* Fd-3m ZrW2(110) on Fm-3m GeTe(110): r²SCAN+rVV10 shortest distance across 2.43 Å, interface dipole -0.821 eV